Within DFT (r2SCAN), Ag at the coincidence interface of Ru(0001) with β-Si3N4(0001) (most stable site, solute coverage 1 atom per 1.58 nm², 25:3 coincidence cell, 30° rotation, Si3N4 strained 2.6% and 2.6%) (remark: an idealized interface, with no sites tried inside the Si3N4) is found to have a nearest Ru neighbour distance from the Ag solute of 2.68 angstrom, a nearest Si neighbour distance from the Ag solute of 2.77 angstrom, a nearest N neighbour distance from the Ag solute of 2.85 angstrom, a net atomic charge of the Ag solute (Bader) of 0.03 e, a Hirshfeld magnetic moment of the Ag solute of 0.00 μB and a Voronoi volume of the Ag solute of 15.9 Å3.